Simulation summary

a mean-field microkinetic model on rev-vdW-DF2 (worse than guessing on published processes) predicts that thermal ALD of Ni on Ni(111) from Ni(CH2CHCH2)2, then H2O2 (doses: 10 Pa for 2 s then 100 Pa for 10 s, with 5 s purges) (remark: this model missed its lab check; may miss an oxide, with no Hubbard U; the model has no sink for the precursor's carbon, so any that stays limits growth; the precursor may go on decomposing, so the real window may end far lower; the film may be impure) has a minimum temperature of the ALD window, scanned from 50 to 400 °C of 225 °C. a mean-field microkinetic model on optB88-vdW//rev-vdW-DF2 (worse than guessing on published processes) gives thermal ALD of Ru on Ru(10-11) from Ru(dmpd)2, then H2O (doses: 10 Pa for 2 s then 100 Pa for 10 s, with 5 s purges, dmpd: 2,4-dimethylpentadienyl) (remark: this model missed its lab check; the model has no sink for the precursor's carbon, so any that stays limits growth) a minimum temperature of the ALD window, scanned from 50 to 400 °C of 200 °C. a mean-field microkinetic model on r2SCAN+rVV10//rev-vdW-DF2 (worse than guessing on published processes) gives thermal ALD of Co on Co(0001) from CoCp2, then H2O2 (doses: 10 Pa for 2 s then 100 Pa for 10 s, with 5 s purges) (remark: this model missed its lab check; the model has no sink for the precursor's carbon, so any that stays limits growth) a minimum temperature of the ALD window, scanned from 50 to 400 °C of 375 °C. a mean-field microkinetic model on rev-vdW-DF2 (worse than guessing on published processes) predicts that thermal ALD of Pt on Pt(111) from Pt(CH3)2(cod), then O2, then H2 (doses: 10 Pa for 2 s then 100 Pa for 10 s then 100 Pa for 10 s, with 5 s purges, cod: 1,5-cyclooctadiene) (remark: this model missed its lab check; the precursor already loosens a ligand as it lands; the model has no sink for the precursor's carbon, so any that stays limits growth; rests on which adsorbates are assumed to crowd each other; the precursor may go on decomposing, so the real window may end far lower; the film may be impure) has a minimum temperature of the ALD window, scanned from 50 to 400 °C of 175 °C. a mean-field microkinetic model on r2SCAN+rVV10//rev-vdW-DF2 (worse than guessing on published processes) predicts that thermal ALD of MoSi2 on Mo/Si-terminated tetragonal MoSi2(110) from MoBr4, then SiH3N(CH3)2 (doses: 10 Pa for 2 s then 100 Pa for 10 s, with 5 s purges) (remark: this model missed its lab check; growth from the precursor alone may be false; saturation is unsure, as dense layers rebuild the surface) has a minimum temperature of the ALD window, scanned from 50 to 400 °C of 300 °C. a mean-field microkinetic model on rev-vdW-DF2 (worse than guessing on published processes) gives the Ir(acac)3/O$_{3}$ thermal ALD process for Ir on Ir(100) (doses: 10 Pa for 2 s then 100 Pa for 10 s, with 5 s purges, acac: acetylacetonate) (remark: this model missed its lab check; the model has no sink for the precursor's carbon, so any that stays limits growth; saturation is unsure, as dense layers rebuild the surface; rests on which adsorbates are assumed to crowd each other; the precursor may go on decomposing, so the real window may end far lower; the film may be impure) a minimum temperature of the ALD window, scanned from 50 to 400 °C of 50 °C.